Simulation summary

Q: What does revPBE give for V2GeC in P63/mmc?
A: The volume is 12.1 Å³ per atom.